{"formula": "rutile TiO2", "sg": "P42/mnm", "case": "+0.75% shear strain between [100] and [001]", "xc": "rigid-ion Morse (force field)", "E_strain [meV/atom]": 0.248, "shearing stress (τ) [GPa]": 1.011}
{"formula": "Ga2S3", "sg": "R-3c", "case": "+2.4% biaxial strain in the (0001) plane", "xc": "PBE", "E_strain [meV/atom]": 11.18, "half-trace of the in-plane stress tensor (compression negative) [GPa]": 4.014}
{"formula": "BaIn4Si3", "sg": "P4/mmm", "case": "+1.6% uniaxial strain along [100]", "xc": "PET-MAD-S 1.6 (machine-learned potential)", "E_strain [meV/atom]": 0.384, "σ_uniaxial (tensile > 0) [GPa]": 0.341}
{"formula": "WMoC", "sg": "Pnc2", "case": "under uniaxial strain of +1% in the [100] direction", "xc": "MACE-MPA-0 (machine-learned potential)", "E_strain [meV/atom]": 1.308, "σ_uniaxial (tensile > 0) [GPa]": 3.326}
{"formula": "CoSb3", "sg": "Im-3", "case": "+1% uniaxial strain along [111]", "xc": "MACE-MPA-0 (machine-learned potential)", "E_strain [meV/atom]": 0.914, "σ_uniaxial (tensile > 0) [GPa]": 1.234}
{"formula": "Na3ScF6", "sg": "P21/c", "case": "-1% biaxial strain in the (001) plane", "xc": "PET-OMat-S (machine-learned potential)", "E_strain [meV/atom]": 0.755, "half-trace of the in-plane stress tensor (compression negative) [GPa]": -0.877}
{"formula": "ordered BaZr0.5Ti0.5O3", "sg": "P4/mmm", "case": "(001) biaxial strain, ε = -1.5%", "xc": "PBE", "E_strain [meV/atom]": 7.017, "half-trace of the in-plane stress tensor (compression negative) [GPa]": -5.284}
{"formula": "ordered Hf0.25Zr0.5Ti0.25O2", "sg": "P2", "case": "shear strain of +1.5% between the [010] and [001] directions", "xc": "PBEsol", "E_strain [meV/atom]": 0.414, "shearing stress (τ) [GPa]": 0.656}
{"formula": "ordered Sc0.5Al0.5N", "sg": "P3m1", "case": "under uniaxial strain of -1.2% in the [11-20] direction", "xc": "PBEsol", "E_strain [meV/atom]": 0.975, "σ_uniaxial (tensile > 0) [GPa]": -2.104}
{"formula": "Ga3AlN4", "sg": "Pm", "case": "-2.25% biaxial strain in the (001) plane, other dimensions held", "xc": "GFN1-xTB (tight binding)", "E_strain [meV/atom]": 10.10, "half-trace of the in-plane stress tensor (compression negative) [GPa]": -5.916}
{"formula": "Cd2SnMgO4", "sg": "Pmm2", "case": "(001) biaxial strain, ε = -0.8%", "xc": "PET-MAD-S 1.6 (machine-learned potential)", "E_strain [meV/atom]": 0.716, "half-trace of the in-plane stress tensor (compression negative) [GPa]": -0.922}
{"formula": "InGaPAs", "sg": "R3m", "case": "+0.75% uniaxial strain along [11-20]", "xc": "MACE-MPA-0 (machine-learned potential)", "E_strain [meV/atom]": 0.336, "σ_uniaxial (tensile > 0) [GPa]": 0.568}